First-principles data

PET-OMat-S (machine-learned potential) gives Ti2SrB2O7 in R32 (+3% uniaxial strain along [11-20]) an energy relative to the unstrained cell of 2.409 meV/atom and a uniaxial stress, positive in tension of 1.698 GPa.
PBE gives V3Al in Pm-3n (spins alternating (111) planes) a computed band gap of 0.00 eV. In experiments on V3Al (A15, Pm-3n), the band gap is 0 eV (a metal, no gap).
PBEsol predicts that HfTi3O8 in C2/m (+3% biaxial strain in the (100) plane) has an energy relative to the unstrained cell of 19.31 meV/atom and a mean in-plane stress, positive in tension of 9.774 GPa.
WC predicts that AlNi4Ti in F-43m (-2.4% biaxial strain in the (001) plane) has a density of states within about 0.2 eV of the Fermi level of 0.855 states/eV per atom.